V11Fe (Immm), (001) face, slab thickness = 18.6 Å | DFT-r2SCAN | surface energy 2.80 J/m2
Y2ZrZn3 (P-3m1), (10-10) face, slab thickness = 8.4 Å | DFT-r2SCAN | density of states within about 0.2 eV of the Fermi energy 1.009 states/eV per atom
MnCoFe6Pd2Ni2 (Pm) | DFT (LDA) (remark: doubtful) | net magnetic moment μ 1.24 μB per atom
La3SnO3 (C2/m), point defect Bi_{Sn}, substituted fraction x = 1/4 | DFT-r2SCAN (remark: doubtful: the average over energy may be far from the value at the Fermi level itself, and can even change the other way) | density of states within about 0.4 eV of the Fermi energy 0.203 states/eV per atom
InGa3Sc2N6 (R3) | DFT-r2SCAN | theoretical band gap E_g 2.24 eV
RbTlC2O6 (R-3) | HSE12 | theoretical maximum bandgap in the neighbourhood of the Fermi energy 3.879 eV | theoretical HOMO-LUMO gap 3.879 eV
pyrite PdN2 (Pa-3) | BLYP (remark: doubtful: it includes the strain energy of another functional's geometry) | formation energy from the elements 0.69 eV atom⁻¹
sodium permanganate (NaMnO4) (P2_1/c), point defect Cr_{Mn}, substituted fraction x = 1/4 | DFT-HSE06 | substitution energy E_sub -1.65 eV
Hf3ZrO2 (C2/m) | DFT-r2SCAN | average distance from Zr to its 3 nearest neighbors 2.292 Å | average distance from Hf to its 3 nearest neighbors 2.270 Å
Pt6Pd2Cu (P-6m2), Ir substituting for Pt (next to 3 Pd and 9 Pt), 16.7% Ir | optB88-vdW | density of states within about 0.4 eV of the Fermi energy 1.299 states/eV per atom
BaSr3Ni2O8 (Amm2) | DFT-r2SCAN | density of states within about 0.4 eV of the Fermi energy 0.729 states/eV per atom | spin polarisation in the vicinity of the Fermi level -20.29 % | highest spin moment of any atom 0.539 Bohr magnetons
Fe3Ga2 (R-3m), (11-20) face, slab thickness = 8.1 Å | DFT-r2SCAN (remark: doubtful: it includes the strain energy of another functional's geometry) | surface energy 1.65 J/m2
CaPtAl, (100) film, ~7 Å thick | HISS+SOC | theoretical band gap E_g 0.00 eV
Mg2YPd (Cmcm), point defect Pt_{Pd}, substituted fraction x = 1/6 | AM05 | density of states within about 0.4 eV of the Fermi energy 0.576 states/eV per atom
In5NP2As2 (Cm), point defect As_{P}^{×} (site 2 of 2), supercell size: 30 atoms, reference: pure elements | DFT-HSE06 (remark: doubtful: it includes the strain energy of another functional's geometry) | formation energy 0.00 eV
SrLu2O4 (Cmcm), neutral Lu-on-Sr antisite, 28-atom cell, from the pure elements | DFT-r2SCAN | formation energy 0.80 eV
ZrMoSi (Pnma) | DFT-PBEsol | theoretical band gap E_g 0.00 eV
Co3Pd (P4/mmm), point defect B_{i}^{×}, 32-atom simulation cell | r²SCAN+rVV10 (remark: doubtful) | net magnetic moment of the simulation cell (spin only) 47.1 Bohr magnetons
Ca8PN4 (F-43m) | PET-OMat-S (machine-learned potential) | volume per atom 22.8 Å^3/atom
Ba3In4Ge2 (C2/m), (010) surface, 9.5 Å film | DFT-PBEsol | electron work function 3.36 eV
Ag2In3 (C2/m), (100) face, slab thickness = 9.0 Å | optB88-vdW | electron work function 4.04 eV
Sc3SnN2 (P6_3/mmc), point defect Sn_{i}^{×}, supercell size: 36 atoms, reference: pure elements | DFT (LDA) (remark: doubtful: it includes the strain energy of another functional's geometry) | formation energy 4.78 eV
Sc5AuAl4 (P4/mmm) | DFT (LDA) (remark: doubtful) | density of states within about 0.2 eV of the Fermi energy 0.709 states/eV per atom
Ti4Mo (P2_1/m), (100) face, slab thickness = 8.9 Å | DFT-PBEsol | surface energy 2.21 J/m2
Mg2AuIn (P4/mmm), point defect V_{Mg}^{×}, supercell size: 32 atoms, reference: pure elements | DFT-PBEsol | formation energy 1.20 eV
barium aluminum niobate (Ba2AlNbO6) (Fm-3m), point defect Sn_{Nb}, substituted fraction x = 1/4 | DFT-r2SCAN | theoretical maximum bandgap in the neighbourhood of the Fermi energy 3.401 eV | theoretical HOMO-LUMO gap 0.000 eV
Cd3Zn4Se7 (R3), point defect V_{Cd}^{×}, supercell size: 42 atoms, reference: pure elements | DFT (LDA) (remark: doubtful: it includes the strain energy of another functional's geometry) | formation energy 3.27 eV
SrLa2P2N6 (P-1), point defect V_{P}^{×}, supercell size: 33 atoms, reference: pure elements | r²SCAN+D4 | formation energy 5.36 eV
Ta5WCo4 (P4/mmm) | DFT-PBEsol | density of states within about 0.4 eV of the Fermi energy 1.130 states/eV per atom
V5Sn (Cmmm) | DFT-PBEsol | volume per atom 14.1 Å^3/atom
NbNi2Al3 (P4/mmm), point defect V_{Al}^{×} (4-fold site), 24-atom simulation cell | DFT-r2SCAN | density of states within about 0.4 eV of the Fermi energy 0.490 states/eV per atom
Hf4NO (P2_1/c) | DFT (LDA) (remark: doubtful: it includes the strain energy of another functional's geometry) | formation energy from the elements -1.80 eV atom⁻¹